First-principles data

r2SCAN on HSE06 geometries gives Ti_{Hf}-V_{O} in baddeleyite-type HfO2 (charge -2, spin 1, on the O site with 4 Hf at a mean 2.20 Å, about C1 symmetry, nucleus: Ti with 6 O at 2.13 to 2.29 Å, part of the defect and with the most spin) (remark: transition-metal guests' couplings missed their lab check; the orbital term is left out, and may be large; in a test radical the isotropic part was over 25% off the all-electron value) an axial ⁴⁷Ti hyperfine coupling b (A∥ = a + 2b) of 2.70 MHz.